DFT results

compound  space group  functional  remark  κ$_{ph}$ ∥ c at 300 K [W/(m·K)]
BSe  R$\bar{3}$m  rev-vdW-DF2  doubtful: two programs disagree under rev-vdW-DF2  3.093